Simulation summary

Within r2SCAN with HSE06 band edges, FeB4 on Si(111) (remark: this method failed its lab check) is found to have an electron injection barrier of 0.50 eV and a hole injection barrier of 0.62 eV.

Within r2SCAN+rVV10 with HSE06 band edges, the cubic HfO$_2$(110)/BeTe(110) heterojunction is found to have a VBO (HfO$_2$ relative to BeTe) of -2.62 eV and a CBO (HfO$_2$ relative to BeTe) of 0.43 eV.

Within r2SCAN+rVV10, a Fe(111)/CaF$_2$(111) stack (remark: this method failed a lab check: work of separation) is found to have an interface separation energy of 1.15 J m⁻².

Within r2SCAN+rVV10, a MgPd(110)/hexagonal MoS$_2$(0001) stack (remark: this method failed a lab check: work of separation) is found to have an interface separation energy of 0.91 J m⁻².

Within HSE06 + spin-orbit coupling, AlAs/In0.375Al0.625P on AlAs0.8125P0.1875(001) is found to have a CBO (In$_{0.375}$Al$_{0.625}$P relative to AlAs) of -0.047 eV, a VBO (AlAs relative to In$_{0.375}$Al$_{0.625}$P) of 0.291 eV, a theoretical energy gap of AlAs of 1.936 eV and a theoretical energy gap of In$_{0.375}$Al$_{0.625}$P of 2.180 eV.

Within r2SCAN+rVV10, P63/mmc Cr2AlC(0001) on Fd-3m Si(111) is found to have a closest atomic contact across the interface of 2.28 Å.

Within HSE06, NiSi(100) film on Si(111) substrate, Y on the Ni site at the interface (1.3×10¹⁴ per cm²) (remark: another sort of site lies lower; a lone dopant may differ; an idealized interface; the same calculation in r2SCAN failed its lab check) is found to have an electron barrier height of 0.37 eV and a φ$_B$,p of 0.78 eV.

Within r2SCAN+rVV10 with dielectric-dependent hybrid r2SCAN band edges, the ZnSiAs$_2$(100)/CuBr(100) heterojunction, fit 2 (remark: this method missed its lab check) is found to have a VBO (ZnSiAs$_2$ relative to CuBr) of 0.33 eV and a CBO (ZnSiAs$_2$ relative to CuBr) of -0.58 eV.

the Si$_{0.125}$Ge$_{0.875}$–In$_{0.5}$Al$_{0.5}$P heterointerface (substrate: ZnSe(110)) was studied in HSE06 + spin-orbit coupling, where its VBO (Si$_{0.125}$Ge$_{0.875}$ relative to In$_{0.5}$Al$_{0.5}$P) equals 1.252 eV, its theoretical energy gap of Si$_{0.125}$Ge$_{0.875}$ equals 0.777 eV and its theoretical energy gap of In$_{0.5}$Al$_{0.5}$P equals 2.160 eV.

Within r2SCAN with HSE06 band edges, crystalline HfTaN$_2$/Al$_2$O$_3$ (remark: a learned potential made the glass; doubtful) is found to have a hole injection barrier of 3.662 eV.

P-4m2 CdZnTe2(001) [zincblende (100)] on P4/nmm SrTiN2(001) was studied in r2SCAN+rVV10 with HSE06 band edges, where its VBO (CdZnTe$_2$ relative to SrTiN$_2$) equals 0.30 eV and its CBO (CdZnTe$_2$ relative to SrTiN$_2$) equals -0.09 eV.

a Ru$_7$B$_3$(11-20)/V$_5$Si$_3$(110) stack was studied in r2SCAN+rVV10, where its interface separation energy equals 5.62 J m⁻², its closest atomic contact across the interface equals 2.21 Å and its ΔΦ (Ru$_7$B$_3$ relative to V$_5$Si$_3$) equals 0.90 eV.

the Fe$_2$O$_3$(0001)/AlSb(111)B heterojunction was studied in r2SCAN+rVV10 with HSE06 band edges, where its VBO (Fe$_2$O$_3$ relative to AlSb) equals -1.96 eV and its CBO (Fe$_2$O$_3$ relative to AlSb) equals -0.07 eV.

Ni(111) deposited on LiCl(001) (rock salt type) was studied in r2SCAN+rVV10 with HSE06 band edges, where its electron injection barrier equals 3.81 eV.

Within r²SCAN, the Zr$_{0.6}$Si$_{0.4}$O$_{1.22}$N$_{0.52}$/4H-SiC heterojunction (remark: a learned potential made the glass) is found to have a density ρ of the insulating film of 4.147 g/cm3 and an ion-clamped dielectric constant of the insulator of 4.102.

Within r2SCAN+rVV10 with HSE06 band edges, the MgF$_2$(110)/CdGeAs$_2$(101) heterojunction is found to have a VBO (MgF$_2$ relative to CdGeAs$_2$) of -6.68 eV and a CBO (MgF$_2$ relative to CdGeAs$_2$) of 2.50 eV.

Within r2SCAN+rVV10, an InTe(111)/TiSi$_2$(021) (Cmcm) stack is found to have an interface separation energy of 1.30 J m⁻², a closest atomic contact across the interface of 2.70 Å and a ΔΦ (InTe relative to TiSi$_2$) of -0.69 eV.

Within r2SCAN+rVV10, NiAl(110) deposited on Al$_2$O$_3$(01−12) (corundum structure) is found to have a metal–substrate distance of 1.99 Å.

Within r2SCAN+rVV10 with HSE06 band edges, Au(111) deposited on BN(110) (zinc blende structure) is found to have an electron injection barrier of 2.31 eV.

Sc/CdS(10-10) was studied in r²SCAN, where its interface energy per unit area equals -3.21 J m⁻².

a MgF$_2$(101)/BaCO$_3$(100) stack was studied in r2SCAN+rVV10, where its interface separation energy equals 0.83 J m⁻², its closest atomic contact across the interface equals 2.04 Å and its interfacial dipole shift equals 1.17 eV.

a Pt$_3$Si(10-1)/CoGe$_2$(201) stack was studied in r2SCAN+rVV10, where its interface separation energy equals 2.52 J m⁻², its closest atomic contact across the interface equals 2.16 Å and its ΔΦ (Pt$_3$Si relative to CoGe$_2$) equals 0.37 eV.

TiN(001) on W5Si3(101) (W5Si3 structure) was studied in r2SCAN+rVV10, where its work of interfacial separation per unit area equals 2.40 J m⁻², its effective work of adhesion min(W$_{sep}$, 2γ_metal) equals 2.40 J m⁻², its wetting angle equals 70 deg and its metal–substrate distance equals 1.86 Å.

F-43m ZnS(110) on Pnnm FeAs2(010) was studied in r2SCAN+rVV10 with HSE06 band edges, where its VBO (ZnS relative to FeAs$_2$) equals -0.64 eV and its CBO (ZnS relative to FeAs$_2$) equals 1.44 eV.